First-principles data

low-cristobalite SiO₂(101) (single-silanol coverage: 4.9 nm⁻²), band of the O-H stretch of OH bonded to two Hf (one mode per cell) at the reacting site after the step Hf-O-H* + Hf(NMe2)4 → Hf-O-Hf(NMe2)3* + HNMe2 (earlier: HfCl4 binds at O-H and loses Cl as HCl, then H2O replaces the grafted group's Cl with OH, releasing HCl (three times)), cell area 1.6 nm² by rev-vdW-DF2 (remark: not checked against measurements; the product may have lower forms) → infrared band strength per cell for out-of-plane polarisation 1.2 km/mol